Calculated properties

aqueous half-reaction [Cu(C3H3NS)(H2O)5]²⁺ + e⁻ ⇌ [Cu(C3H3NS)(H2O)3]⁺ + 2 H2O, ligand, in any protonation state: thiazole; r2SCAN-D4/SMD//B3LYP-D4 with no outer waters and a literature proton hydration energy (remark: the same calculation in ωB97M-V/SMD missed its lab check; the method's mean absolute error on like measurements is 0.26 V); standard electrode potential relative to the standard hydrogen electrode (SHE): 0.46 V
amorphous InGaZnO4 of low density (5.53 g/cm³), Zn atom (bonded to 4 O; 3.71 Å from the defect) at interstitial H (charge +1; as a hydroxyl; nearest metals Ga at 2.4 Å, Ga at 2.6 Å, Zn at 2.6 Å, Zn at 2.9 Å and Ga at 3.0 Å); LAK on r2SCAN geometries (remark: such values missed their lab check; a learned potential made the glass; the sign means little, as η is near 1); C_Q(⁶⁷Zn): 35.7 MHz
rutile O<sub>2</sub>Ti (P4<sub>2</sub>/mnm), Er incorporated on the Ti sublattice (Er<sub>Ti</sub>); HSE06 (remark: not checked against measurements); upper limit of the stable charge-state range: 1 e; q<sub>min</sub> (lowest stable charge state): -1 e
4-layer stack of GaS in AbbA BccB AbbA BccB stacking, stacking listed bottom to top, anions in uppercase; rev-vdW-DF2 (remark: not checked against measurements); calculated band gap E<sub>g</sub>: 1.75 eV